Computed values

rev-vdW-DF2 predicts that SiH3 on Ru(0001) with 11.8 preadsorbed O atoms per nm² (1.02 nm² surface supercell) has a minimum bond length from adsorbed-species silicon to surface ruthenium of 2.43 Å, a minimum bond length from adsorbed-species hydrogen to surface ruthenium of 1.75 Å and a longest Si–H bond in the adsorbed species of 1.68 Å.

RPBE//rev-vdW-DF2 predicts that the elementary step cyclo[CH(SiCl3)CHCHCHCH]_ads → cyclo[CH(SiCl2)CHCHCHCH]_ads + Cl_ads at the Si-terminated Mo3Si(110) surface (remark: DFT didn't follow the whole path) has an ETS relative to the gas-phase reactant of 1.02 eV.

CCSD(T)//ωB97X-D3(BJ) gives Mo(CO)(NH3) → Mo(CO) + NH3 (gas phase) (remark: not checked against measurements) a bond dissociation energy (BDE) at 0 K of 1.18 eV.

r2SCAN on r2SCAN+rVV10 geometries predicts that a C atom (in C6H16NSi; bonded to 3 H and C; one of 4 alike) of reacted SiH3(NiPr2) (split into C6H16NSi (on O) and H (on Mo)) on half-monolayer (2×1) phase of O in triply coordinated sites on Mo(110) (at a coverage of 0.89/nm²) (remark: other products may be lower) has a Bader atomic charge q(C) in the electronic ground state of -0.03 e and a CLS_max − CLS_min for C 1s over like atoms (initial state) of 0.09 eV.

r2SCAN+rVV10 gives Sr/Zr co-substituted wurtzite AlN with cation-site fractions of 25% Sr and 25% Zr (zero external stress, random alloy modelled by one Al24Sr12Zr12N48 SQS) (remark: not checked against measurements) a cell length a of 3.469 Å and a c-axis lattice constant of 5.248 Å.

TASK predicts that missing O atom near the interface of amorphous SiO2 with amorphous InGaZnO4, atomistic model 2 (layer: amorphous SiO2, distance from interface 1: 0.4 Å, bonded atoms: 2 In + 1 Si) (remark: one site in one model; shallow levels aren't counted; includes a wider rearrangement of the stack) has a stable charge state at the VBM of amorphous InGaZnO4 of 2 e and a q at EF = E_CBM of amorphous InGaZnO4 of 0.00 e.

B2GP-PLYP-D3(BJ)//ωB97X-D3(BJ) predicts that gaseous SiMeI3 (name: triiodo(methyl)silane) (remark: not checked against measurements) has a VIE of 9.11 eV, an AIE (cation rearranges) of 8.93 eV, a vertical electron affinity of 0.13 eV, an EA (adiabatic) of 1.26 eV and an E(neutral) − E(anion) at the anion's equilibrium geometry of 2.34 eV.

unimolecular rate theory on ωB97M-V//PBE0-D3(BJ) gives gaseous NbI5 (10 Pa in 100 Pa of N2) (remark: this method missed its lab check on main-group rates; unsure, as CCSD(T) disagrees) an upper bound on the total one-step unimolecular decomposition rate constant, as log10(k/s⁻¹), at 100 °C of 1.9, an upper bound on the total one-step unimolecular decomposition rate constant, as log10(k/s⁻¹), at 200 °C of 3.8, an upper bound on the total one-step unimolecular decomposition rate constant, as log10(k/s⁻¹), at 300 °C of 4.9 and an upper bound on the total one-step unimolecular decomposition rate constant, as log10(k/s⁻¹), at 400 °C of 5.5.

B2GP-PLYP-D3(BJ)//ωB97X-D3(BJ) gives dissociative electron ionisation of an isolated MoClBr3 molecule giving neutral MoBr3, Cl⁺ and 2 outgoing electrons (remark: not checked against measurements) a thermochemical threshold Eth(0 K) of 16.47 eV.

r2SCAN meta-GGA gives Ga on N's site in wurtzite GaN in P63mc (net spin 3 μB at charge +1 and 2 μB at charge 0) (remark: such energies were too low in their lab check) a vertical photoluminescence energy for electron capture at charge +1 of 0.26 eV, an E_abs for electron photoemission to the conduction band from q = 0 (vertical) of 1.31 eV, a vertical transition energy for radiative hole capture, initial charge state 0 of 1.06 eV and a vertical hole photoionization energy of the defect in charge state +1 of 2.11 eV.

r2SCAN+rVV10 predicts that nonpolar orthorhombic Pbcn HfO2 co-doped with 12.5 cat.% Al and 6.25 cat.% Ce and charge-compensated by vacancies on 3.12% of the oxygen sites (zero external stress, random alloy modelled by one Hf26Al4Ce2O62 SQS) has an effective number of nearest neighbors of Al of 5.0, an average bond length lav of Al of 1.890 Å, an effective number of nearest neighbors of Hf of 5.7, an average bond length lav of Hf of 2.074 Å, an effective number of nearest neighbors of Ce of 6.2 and an average bond length lav of Ce of 2.269 Å.

HSE06 hybrid DFT gives Pt on Hf's site in HfZrO4 in Pc (net spin 1 μB at charge -5 and 0 μB at charge -6) (remark: it has rearranged away from the named sites; one charge is never the lowest (negative U); an unsure charge correction; such values missed their lab check) an E_rel (q = -5, from the q = -6 geometry) of 1.01 eV, a Huang–Rhys factor S for relaxation in charge state -5 from the geometry of charge state -6 of 34, an energy of the effective phonon mode at charge -5, 1D configuration coordinate for the -5/-6 transition of 24 meV, an E_rel (q = -6, from the q = -5 geometry) of 1.06 eV, a Huang–Rhys factor S for relaxation in charge state -6 from the geometry of charge state -5 of 36 and an energy of the effective phonon mode at charge -6, 1D configuration coordinate for the -5/-6 transition of 24 meV.

PBEsol on r2SCAN geometries predicts that nickel replacing titanium in titanium carbide in #225 (remark: not checked against measurements) has a defect formation energy of dissolved Ni, chemical potentials fixed by bulk Ni and bulk Ti of 4.80 eV.

r2SCAN-D4//ωB97X-D3(BJ) gives the gas-phase dissociative ionization e⁻ + ZnEt(OH) → Zn(OH) + C2H5⁺ + 2 e⁻ (remark: not checked against measurements) a thermochemical threshold Eth(0 K) of 11.04 eV.

PBE0-D3(BJ)/SMD//B3LYP-D4 with 12 explicit outer waters gives ligand substitution in aqueous medium ([TaO(OH)3(H2O)2] + C4H4O4 ⇄ [Ta(C4H2O4)(OH)3(H2O)] + 2 H2O) (ligand, in any protonation state: maleate) (remark: not checked against measurements, and ωB97M-V/SMD's mean absolute error on binding constants is 1.8 log units) a log10 equilibrium constant (25 °C) of 4.6.

LAK on r2SCAN geometries gives P-doped 4H-SiC (P6₃mc, 1.56% of C sites substituted, 7.6×10²⁰ cm⁻³) (neutral dopant in a periodic supercell, hexagonal site with 4 Si neighbors, undoped r2SCAN lattice parameters, 3m site symmetry, without SOC) (remark: not checked against measurements; another form is close in energy, and other methods may prefer it) a root-mean-square matrix element for electron scattering by dopants, multiplied by the cell volume, at wavevector transfer 1.18 Å⁻¹ and 0.00 eV from the band edge of 96 eV Å³.

r2SCAN+rVV10 gives monoclinic (P21/c) ZrO2 with Y on 12.5% of the cation sites and compensating vacancies on 3.12% of the O sites, with the dopants filling adjacent cation planes in turn, normal to the polar phase's a axis (stress-free, Zr28Y4O62 cell) an average Bader charge of Y of 2.23 e, an average Bader charge of Zr of 2.68 e and an average Bader charge of O of -1.35 e.

r2SCAN meta-GGA gives mercury replacing zirconium in monoclinic zirconia (minimum-energy configuration at every charge state) (remark: not checked against measurements) a charge-state -2 relaxation volume, Fermi level pinned to the valence band edge of 10.2 Å³, an Ω_rel for q = -2 with EF at the conduction-band minimum of 10.0 Å³, a gradient of formation energy against tensile biaxial strain, (001) plane, charge -2, p-type limit (EF at VBM) of -225 meV/% and a first derivative of the defect formation energy with respect to tensile strain, [100] uniaxial stress, q = -2, Fermi level pinned at the top of the valence band of -111 meV/%.

r2SCAN ΔSCF predicts that carbon replacing aluminum next to an oxygen-site vacancy in alpha-alumina in #167 (charge +3, atom: Al with 5 O at 1.75 to 1.97 Å, 2.1 Å from the defect) (remark: such values missed their lab check, which had only other elements) has a change in aluminum 2p binding energy from its perfect-crystal value of 1.62 eV, an initial-state component of the aluminum 2p XPS chemical shift, referenced to the defect-free host of 1.56 eV and a final-state term of the Al 2p CLS (referenced to the defect-free bulk) of 0.06 eV.

HSE06-D3(BJ)//r2SCAN+rVV10 with a ωB97M-V cluster correction gives the reaction AsH3(g) + Cl* → AsH2* + HCl(g) (exchange with a surface group; the two bonds swap partners) at a surface Si atom on (001)-oriented silicon with a chemisorbed chlorine adlayer (2×1 reconstruction) (2.36 nm² surface cell) (remark: not checked against measurements) an energy barrier relative to the adsorbed reactants of 1.28 eV, a ΔE‡ relative to separated reactants of 1.11 eV and a reverse activation energy relative to the adsorbed products of 0.67 eV.

r2SCAN+rVV10 predicts that an adatom of Bi on free-standing monolayer h-BN (remark: not checked against measurements) has an E_f(q = 0), referenced to bulk Bi of 2.36 eV.

ωB97M-V/SMD//B3LYP-D4 gives H3O⁺-assisted cleavage of the Si–N bond by HF in water for the Si(CH2SiH3)(OH)2-NHSiH3 cluster model of SiCN (explicit solvation by 3 extra waters, 1 molar etchant in preassociated form, associative channel) (remark: this method missed its lab check) a free energy of the pre-reaction complex with respect to the isolated reactants at 25 °C of 16.5 kJ mol⁻¹, an activation free energy from the separated reactants to the first transition state (Si–F bond formation) at 25 °C of 23.2 kJ mol⁻¹, a free energy of the adduct intermediate relative to the isolated reactants at 25 °C of -11.6 kJ mol⁻¹, a free energy of the second transition state (Si–N bond breaking) relative to the isolated reactants at 25 °C of -7.0 kJ mol⁻¹ and a ΔG(separated reactants → product complex) at 25 °C of -71.2 kJ mol⁻¹.

rev-vdW-DF2 predicts that HfCl4 on Ta-ended bare θ-TaN(0001) (adsorbed without dissociation, 1.12/nm²) (remark: partly dissociated, with a bond stretched by over 18%; the surface is metastable, as it has a lower form; at best metastable, as a reacted form is lower in r2SCAN+rVV10) has a min. d(Hf–Ta), adsorbate Hf to surface Ta of 2.84 Å.

HSE06 on r2SCAN geometries gives an O atom (bonded to 2 In and 1 Ga at 1.86 to 2.12 Å) in amorphous In-Ga-Zn-O (In:Ga:Zn = 2:2:1) (melt-quench model no. 1, without defects) (remark: such values missed their lab check; a learned potential made the glass) a C_Q(¹⁷O) of 5.76 MHz.

r2SCAN+rVV10 predicts that 2-atom Pd cluster on the Co(0001) surface (lowest-energy isomer identified, without surface reaction) (remark: this method missed its lab check; this method wrongly makes the bulk metal magnetic) has a formation energy per atom relative to the bulk metal of 0.39 eV.

r2SCAN+rVV10 gives O-bound H⁺ at the 180° DW on (010) in o-Hf0.5Zr0.5O2 (Pca2_1) (Pbca-like wall with tetragonal mode reversed and polar layers in registry, layered cation order along c, q = +1, defect at (0.25, 0.75, 0.25) in the nonpolar parent cell, 3-fold coordinated O site, one defect per 53 Å² of wall, wall motion with O passing through the cation plane) (remark: not checked against measurements) an activation energy for motion of an equal area of pristine domain wall of 0.743 eV.

optB88-vdW//r2SCAN+rVV10 gives the reaction N-H* + HfI4 → N-HfI3* + HI on β-Si3N4(0001) surface terminated with 6.0 OH nm⁻² and 6.0 NH nm⁻² (1.50 nm² surface unit cell) (remark: not checked against measurements; other bonds change too; the slab has a lower form) a reaction energy from the separated reactants to the adsorbed products of -0.11 eV, a ΔE, separated reactants → separated products of 0.30 eV and a desorption energy E_des of the gas-phase product of 0.41 eV.

HSE06 hybrid DFT gives a Si vacancy near the interface of SiO2 on the (0001) and (000-1) faces of 4H-SiC (4H-SiC(000-1)/SiO2, C face, interface 2, 6.4 Å inside the SiC, site coordination 4 C) (remark: one site in one model) a net spin moment, q = -3 of 1 Bohr magnetons, a d(C–C), shortest across the vacancy in the -3 charge state of 3.37 Å and a max. Hirshfeld spin per atom (C, q = -3) of 0.54 Bohr magnetons.

transition-state theory on ωB97M-V//PBE0-D3(BJ) predicts that the gas-phase reaction AsH2Me → AsH + CH4 (remark: not checked against measurements; the products need a change of spin) has a log10 k∞ (s⁻¹) at 200 °C of -9.0, a log10 k∞ (s⁻¹) at 300 °C of -5.1 and a log10 k∞ (s⁻¹) at 400 °C of -2.3.

RPBE//rev-vdW-DF2 predicts that H transfer from adsorbed CH3CH2CH3 to the Ni/Si-terminated NiSi(010) surface (unit cell with b < a < c) to give CH3CH2CH2* and H* has an ETS relative to the gas-phase reactant of 1.72 eV.

rev-vdW-DF2 gives an adlayer of atomic P on Ni(111) (0.85 nm² cell) (remark: not checked against measurements) an average formation energy per adsorbate with respect to PH3 and H2 gases, 16.5 adsorbates/nm² of -0.95 eV and an average formation energy per adsorbate with respect to PH3 and H2 gases, 18.9 adsorbates/nm² of -0.77 eV.

r2SCAN meta-GGA predicts that an O atom (bonded to 4 In; 2.92 Å from the defect) at interstitial H (charge -1; as a hydroxyl; nearest metals Zn at 2.5 Å, Ga at 2.5 Å, Zn at 2.5 Å, In at 2.6 Å and In at 2.8 Å) in amorphous In-Ga-Zn-O (In:Ga:Zn = 3:1:1) (remark: not checked against measurements; a learned potential made the glass; it may ionize in a larger cell; metals trap two of the electrons, and in HSE06 such forms are almost never as stable as charge +1; includes a lasting rearrangement of the glass; without the cell's charged background, about 0.2 eV higher per unit of positive charge; with the core hole its sign may differ) has an initial-state ΔBE(O 1s) vs. the O mean in the defect-free film of 0.27 eV and an initial-state ΔBE(O 1s) vs. the same atom without the defect of 0.42 eV.